r²SCAN run on LaFePO (P4/nmm) finished: heat of formation = -2.1 eV/atom